non-crystalline GeSe2, reaction Ge-Se + HBr → Ge-Br + H-Se of one molecule with one Ge-Se bond, lowest identified by screening such bonds by r²SCAN on r²SCAN+rVV10 geometries (remark: the same calculation in r2SCAN+rVV10 missed its lab check on reaction energies; a learned potential made the glass) -> energy of the product minus that of the free molecule plus the empty glass 0.08 eV
2H-MoS2, (F_S–O_S) defect complex, 2H polytype, at the measured lattice, charge +1, C3v symmetry, local vibrational mode: the 2nd highest of 3, 2-fold degenerate by r2SCAN meta-GGA -> harmonic vibrational wavenumber 515 cm^-1, ¹⁸O-labelled mode wavenumber in the harmonic approximation (label replacing the ¹⁶O of the defect) 489 cm^-1
Ge (space group Fd-3m), ordered alloy with Se on 1 of 16 Ge sites, neutral Ge15Se cell of symmetry F-43m, in shear on (111) along [11-2], other stresses relaxed by HSE06 on r²SCAN geometries (remark: on a coarse k-mesh that may miss the band edges) -> E_g at the highest stress reached in r2SCAN (highest filled to lowest empty state, 0 if the impurity supplies carriers) 0.00 eV
β-Si3N4 (space group P6_3/m), (B_Si–Mg_Si) defect complex, charge -2, spin 1/2, about Cs symmetry, nucleus: Si with 4 N at 1.72 to 1.74 Å, 3.36 Å from the atom with the most spin, mean of 2 alike by PBEsol on HSE06 geometries (remark: the isotropic part lacks core polarization) -> isotropic hyperfine constant a(²⁹Si) 2.43 MHz, axial component b of the ²⁹Si hyperfine tensor (A∥ = a + 2b) -0.44 MHz
rutile SnO2, Tc_Sn, total spin moment of 1 μB in the +2 charge state and 2 μB in the +1 charge state by HISS (remark: such values missed their lab check) -> vertical emission energy for radiative electron capture at charge state +2 2.16 eV, vertical absorption energy for exciting an electron from the defect at charge +1 to the conduction band 3.95 eV, classical (Franck-Condon) emission energy for radiative hole capture at charge +1 0.11 eV, E_opt (vertical), hole photoionization to the valence band from charge +2 1.89 eV
hexagonal HfB2 (space group P6/mmm), AlB2-type, uniaxial tension along [0001], other stress components relaxed by r2SCAN meta-GGA -> minimum Hf–B distance at maximum stress among atoms that are neighbors in the unstrained crystal 2.9 Å, length of the longest original Hf–B bond at the stress maximum 2.90 Å, shortest B–B bond length at peak stress among bonds present in the unstrained crystal 1.75 Å, max. B-B interatomic distance at max. stress (zero-strain neighbor list) 1.75 Å
ordered Hf0.5Zr0.5O2 (space group Pc), Rh_Hf, polar orthorhombic phase, Hf and Zr in alternate (001) planes, charge -2, spin 1/2, about C1 symmetry, nucleus: Zr with 7 O at 1.96 to 2.29 Å, 3.49 Å from the atom with the most spin by DD-PBE0 on HSE06 geometries (remark: not checked against measurements) -> e²qQ/h (⁹¹Zr) -42.6 MHz
F diffusion along the Σ19 (116)[1-10] symmetric tilt grain boundary in bcc W by RPBE (remark: the same calculation in r2SCAN missed its lab check) -> energy of substitutional F relative to the lowest-energy F configuration there 0.79 eV, relative energy of the substitutional F–vacancy pair on W sites, referenced to the most stable F state there 0.73 eV, relative energy of interstitial F, referenced to the most stable F state there 0.00 eV